r2SCAN meta-GGA run on Mn3SiW2 [P6_3/mmc, hexagonal] finished: size of the spin moment per manganese atom with spin-orbit interaction included = 1.90 μB
r2SCAN+rVV10 shifted to the HSE06 gap run on C10H14Cl2N4OZn [P-1] finished: static refractive index n(0) = 1.72, electronic dielectric constant = 2.95, optical constant n at 589 nm = 1.75, long-wavelength birefringence = 0.234, birefringence (λ = 589 nm) = 0.262, Abbe number (ν_d) = 29
r2SCAN+rVV10 run on NdRbSe2 [R-3m, rhombohedral] finished: Rb-site V_zz = -4.35 ×10²¹ V/m², EFG asymmetry parameter η at the Rb site = 0.00, magnitude of C_Q(Rb) = 14.0 MHz, highest nuclear quadrupole resonance frequency of rubidium = 7.02 MHz, Se-site V_zz = 0.118 ×10²¹ V/m², EFG asymmetry parameter η at the Se site = 0.00
r2SCAN meta-GGA run on BaF5IPb2 [P4/nmm, tetragonal] finished: Ba 5p orbital occupancy per atom = 6.0, Ba 5p-band center vs. VBM (occupied states) = -10.87 eV, Pb 6s orbital occupancy per atom = 1.9, Pb 6s-band center vs. VBM (occupied states) = -5.66 eV, Pb 6p orbital occupancy per atom = 0.9, Pb 6p-band center vs. VBM (occupied states) = -3.58 eV
r2SCAN+rVV10 run on AsBa7Bi2O2 [I4/mmm, tetragonal] finished: magnitude of C_Q(As) = 19.1 MHz, highest nuclear quadrupole resonance frequency of arsenic = 9.54 MHz, O-site V_zz = 2.18 ×10²¹ V/m², EFG asymmetry parameter η at the O site = 0.00, magnitude of C_Q(O) = 1.35 MHz, highest nuclear quadrupole resonance frequency of oxygen = 0.404 MHz
HSE06 hybrid DFT run on Br3CuK [P2_1/c, monoclinic] finished: max abs(m) in Cu atomic spheres = 0.57 μB
HSE06 hybrid DFT run on Bi8Se9 [R-3m, rhombohedral] finished: theoretical band gap E_g = 0.00 eV
r2SCAN meta-GGA run on CrTi5 [Cmmm, orthorhombic] finished: E_form = 0.06 eV per atom
r2SCAN+rVV10 run on AgBaPuTe3 [Cmcm, orthorhombic] finished: conduction-band effective mass = 7.30 m_e
r2SCAN+rVV10 run on Eu11Zn6As12 [C2/m] finished: Eu 5d partial density of states at the Fermi level per eV per Eu atom = 0.096, Eu 4f partial density of states at the Fermi level per eV per Eu atom = 0.37, Zn 3d partial density of states at the Fermi level per eV per Zn atom = 0.002, As 4s partial density of states at the Fermi level per eV per As atom = 0.006, As 4p partial density of states at the Fermi level per eV per As atom = 0.064
r2SCAN meta-GGA run on H2LaNiSb [P6_3/mmc, hexagonal] finished: Fermi-level DOS including spin-orbit effects = 0.11 per eV per atom
r2SCAN meta-GGA run on HfIrRuZn [F-43m, cubic] finished: intraband plasma frequency = 5.02 eV, root-mean-square Fermi velocity = 4.64 ×10⁵ m/s, ρλ = 9.75 ×10⁻¹⁶ Ω m²
r2SCAN+U run on BaMo(PO4)2 [P-3] finished: basal-plane hole effective mass = 3.1 m_e, hole effective mass along [001] = 24 m_e
r2SCAN+rVV10 run on Ba3Cl8Sr [I4/mmm, tetragonal] finished: basal-plane hole effective mass = 1.4 m_e, hole effective mass along [001] = 1.4 m_e
r2SCAN meta-GGA run on AsC2GaV4 [P-6m2, hexagonal] finished: abs. cross section per particle volume (small sphere in water, 400–700 nm) = 13 μm²/μm³, abs. cross section per particle volume (small sphere in water, 700–1350 nm) = 4.8 μm²/μm³
r2SCAN+U run on CrFeO12V4 [C2, monoclinic] finished: stiffness coefficient c46 = -7.4 GPa
r2SCAN meta-GGA run on GaMnNi3 [C2/c, monoclinic] finished: atomic volume = 11.6 Å^3/atom
r2SCAN meta-GGA run on Ni3Te2 [P2_1/m, monoclinic] finished: intraband plasma frequency = 3.13 eV, root-mean-square Fermi velocity = 3.03 ×10⁵ m/s, ρλ = 16.2 ×10⁻¹⁶ Ω m², ω_p,min = 2.44 eV, largest principal plasma frequency = 3.59 eV, resistivity scaling figure of merit ρλ for the best axis = 12.2 ×10⁻¹⁶ Ω m²
r2SCAN meta-GGA run on CdMgS2 [C2/m, monoclinic] finished: Mg-site V_zz = 0.111 ×10²¹ V/m², EFG asymmetry parameter η at the Mg site = 0.95, magnitude of C_Q(Mg) = 0.536 MHz, highest nuclear quadrupole resonance frequency of magnesium = 0.143 MHz, Cd-site V_zz = -0.64 ×10²¹ V/m², EFG asymmetry parameter η at the Cd site = 0.83
r2SCAN meta-GGA run on GeLaZn [P-6m2, hexagonal] finished: mean Bader charge on lanthanum atoms = 1.49 e, mean Bader charge on zinc atoms = -0.37 e, mean Bader charge on germanium atoms = -1.13 e
r2SCAN+rVV10 run on K3NpRb2S6 [C2/m, monoclinic] finished: nearest-neighbour bond length d(Np–S) = 2.49 Å, nearest-neighbour bond length d(K–S) = 3.07 Å, nearest-neighbour bond length d(Rb–S) = 3.24 Å
r2SCAN+rVV10 run on CrNa2Te6Ti2 [P-1, triclinic] finished: size of the spin moment per chromium atom with spin-orbit interaction included = 3.14 μB, size of the spin moment per titanium atom with spin-orbit interaction included = 0.58 μB, net spin moment μ_S from a spin-orbit calculation = 4.10 μB per formula unit
r2SCAN meta-GGA run on AtBiCaO2 [I4mm, tetragonal] finished: theoretical smallest valence-to-conduction band separation at the same k-point = 1.99 eV, bandgap calculated with spin–orbit coupling (SOC) = 0.83 eV, theoretical minimum direct band gap with spin-orbit coupling = 0.90 eV
r2SCAN+rVV10 run on CeCs2LaSe4 [P-3m1, trigonal] finished: Cs 5p orbital occupancy per atom = 6.0, Cs 5p-band center vs. VBM (occupied states) = -9.36 eV, La 5d orbital occupancy per atom = 1.7, La 4f orbital occupancy per atom = 0.2, La 4f-band center vs. VBM (occupied states) = -2.04 eV, Ce 5d orbital occupancy per atom = 1.7